Calculated properties

Within DFT-r2SCAN, ScTe (scandium telluride) [P6₃/mmc, No. 194] (at p = 1.5 GPa) (remark: without LO-TO splitting) is found to have a top optical phonon of 228 cm-1. Within PET-MAD-S 1.6 (machine-learned potential), intermetallic TiTaNbIr [F-43m, No. 216] is found to have a bulk modulus of 172 GPa. Mg₆SSe₅ [C2/m, No. 12] was studied in DFT-PBEsol, where its energy of formation equals -1.3 eV/atom. CoPtSi4 [P4/mmm] was studied in RPA@r2SCAN (remark: doubtful: the cell and its end members may not have kept one structure), where its energy of mixing from CoSi2 and PtSi2 in the Fm-3m structure equals -26.39 meV/atom. Within HSE12s+SOC, WCu3Al4 [Cmmm] is found to have a density of states within about 0.2 eV of the Fermi level of 0.262 states/eV per atom. W2CrSe4Te2 [P3m1] (-1.2% uniaxial strain along [0001]) was studied in r2SCAN+rVV10 (remark: not the ground state; doubtful; without LO-TO splitting), where its top optical phonon equals 348 cm-1. VZn3 [Cmcm] was studied in DFT-PBEsol, where its lowest optical phonon at the zone centre (negative if imaginary) equals 42.05 cm⁻¹. Within DFT-r2SCAN, KTlTeSe₄ [Cm, No. 8] is found to have a shortest distance from Tl to its first shell of neighbours of 3.300 Å and a longest distance from Tl to its first shell of neighbours of 3.905 Å.